According to rev-vdW-DF2, Al in place of one Rh atom in the top plane of the Rh(110) surface (remark: this method missed its lab check on pure metals) has an Al-for-Rh substitution energy vs. solid aluminum and rhodium of -2.35 eV.

At the RPBE on rescaled rev-vdW-DF2 geometries level, antimony substituting for a single nickel atom 0.7 Å beneath the nickel-terminated (100) surface of delta-Ni$_{2}$Si (b < a < c setting, Sb relaxes off-site) (remark: the same calculation in rev-vdW-DF2 missed its lab check on pure metals; the clean slab may be magnetic) shows a substitutional formation energy E$_{f}$ (μ_Sb from gaseous SbH$_{3}$ minus 3/2 H$_{2}$, μ_Ni from ferromagnetic solid Ni) of -0.94 eV.

According to BEEF-vdW on rescaled rev-vdW-DF2 geometries, substitutional F at the Al site 4.1 Å below the Al/Co-terminated CoAl(110) surface (optimized geometry has F off its nominal site) (remark: the same calculation in rev-vdW-DF2 missed its lab check on pure metals) has a reaction energy for substituting F for Al, consuming HF(g) and yielding ½ H$_{2}$(g) and Al(s) of 5.36 eV.

At the rev-vdW-DF2 level, S in place of one Si atom 4.2 Å below the Ru/Si-terminated CsCl-type RuSi(110) surface (remark: this method missed its lab check on pure metals) shows a formation energy of substitutional S on the Si site relative to H$_{2}$S(g) − H$_{2}$(g) and Si(s) of 1.85 eV.

According to r2SCAN+rVV10 on rescaled rev-vdW-DF2 geometries, substitutional Mg at the Al site 2.5 Å below the Al/Sc-terminated Al$_{3}$Sc(111) surface (remark: the same calculation in rev-vdW-DF2 missed its lab check on pure metals) has a Mg-for-Al substitution energy vs. solid magnesium and aluminum of 0.69 eV and a segregation energy relative to the equivalent site 4.9 Å below the surface (negative if this site is favored) of 0.06 eV.

At the r2SCAN+rVV10 on rescaled rev-vdW-DF2 geometries level, substitutional Ni at a site 2.1 Å below the Cu(111) surface (remark: the same calculation in rev-vdW-DF2 missed its lab check on pure metals) shows a substitutional incorporation energy of Ni from its ferromagnetic elemental solid, with the displaced Cu placed in solid Cu of 0.05 eV and a segregation energy relative to the equivalent site 4.1 Å below the surface (negative if this site is favored) of 0.06 eV.

At the RPBE on rescaled rev-vdW-DF2 geometries level, one W dopant at a first-layer Ir lattice site of the Ir(111) slab (remark: the same calculation in rev-vdW-DF2 missed its lab check on pure metals) shows a W-for-Ir substitution energy vs. solid tungsten and iridium of -0.71 eV and a segregation energy relative to the equivalent site 4.4 Å below the surface (negative if this site is favored) of 0.54 eV.

According to BEEF-vdW on rescaled rev-vdW-DF2 geometries, F_Si in C54-TiSi$_{2}$(131) (Si/Ti termination, site depth 2.8 Å) (c > b > a cell setting) (remark: the same calculation in rev-vdW-DF2 missed its lab check on pure metals) has a reaction energy for substituting F for Si, consuming HF(g) and yielding ½ H$_{2}$(g) and Si(s) of 1.96 eV and a segregation energy relative to the equivalent site 4.6 Å below the surface (negative if this site is favored) of -0.10 eV.

According to rev-vdW-DF2, the In_Ir defect 0.8 Å beneath the Si-terminated (011) surface of IrSi (b < a < c setting, In relaxes off-site) (remark: this method missed its lab check on pure metals) has an energy change on replacing one iridium atom with indium drawn from gaseous InH$_{3}$ less 3/2 H$_{2}$, the removed atom going to solid iridium of -1.76 eV.

At the BEEF-vdW on rescaled rev-vdW-DF2 geometries level, one copper atom incorporated on the silicon sublattice in the outermost plane of the silicon-terminated (011) face of PtSi (lattice constants ordered b < a < c) (remark: the same calculation in rev-vdW-DF2 missed its lab check on pure metals) shows a Cu-for-Si substitution energy vs. solid copper and silicon of 0.40 eV and a segregation energy relative to the equivalent site 5.1 Å below the surface (negative if this site is favored) of -0.04 eV.

At the BEEF-vdW on rescaled rev-vdW-DF2 geometries level, Ni in place of one Si atom 4.2 Å below the Si-terminated TaSi2(10-12) surface (remark: the same calculation in rev-vdW-DF2 missed its lab check on pure metals) shows a substitutional incorporation energy of Ni from its ferromagnetic elemental solid, with the displaced Si placed in solid Si of 1.02 eV.

At the BEEF-vdW on rescaled rev-vdW-DF2 geometries level, the H_Ru defect 4.3 Å beneath the Al-terminated (100) surface of RuAl (H sits at the side of the vacancy, whose formation is included) (remark: the same calculation in rev-vdW-DF2 missed its lab check on pure metals) shows a substitution energy (H taken from gaseous ½ H2, Ru returned to solid Ru) of 1.72 eV.

At the r2SCAN+rVV10 on rescaled rev-vdW-DF2 geometries level, antimony substituted for one silicon atom 2.6 Å beneath the silicon-terminated (011) surface of RhSi with the MnP-type structure (lattice constants ordered b < a < c) (remark: the same calculation in rev-vdW-DF2 missed its lab check on pure metals) shows an energy change on replacing one silicon atom with antimony drawn from gaseous SbH$_{3}$ less 3/2 H$_{2}$, the removed atom going to solid silicon of -0.03 eV and a segregation energy relative to the equivalent site 4.2 Å below the surface (negative if this site is favored) of -0.08 eV.

At the rev-vdW-DF2 level, Ti in place of one Si atom 0.6 Å below the Si-terminated hexagonal MoSi2(10-11) surface (remark: this method missed its lab check on pure metals) shows a Ti-for-Si substitution energy vs. solid titanium and silicon of 0.04 eV and a segregation energy relative to the equivalent site 4.5 Å below the surface (negative if this site is favored) of -0.45 eV.

At the BEEF-vdW on rescaled rev-vdW-DF2 geometries level, substitutional Br at a site 4.6 Å below the Ta(110) surface (remark: the same calculation in rev-vdW-DF2 missed its lab check on pure metals) shows a reaction energy for substituting Br for Ta, consuming HBr(g) and yielding ½ H$_{2}$(g) and Ta(s) of 2.60 eV.

According to BEEF-vdW on rescaled rev-vdW-DF2 geometries, the C_Nb defect 3.3 Å beneath the Si-terminated (10$\bar{1}$2) surface of NbSi$_{2}$ (optimized geometry has C off its nominal site) (remark: the same calculation in rev-vdW-DF2 missed its lab check on pure metals; a host atom moved far off its site) has a ΔE for host + CH$_{4}$(g) → host with C in place of one Nb + 2 H$_{2}$(g) + Nb(s) of 5.75 eV and a segregation energy relative to the equivalent site 4.1 Å below the surface (negative if this site is favored) of -1.35 eV.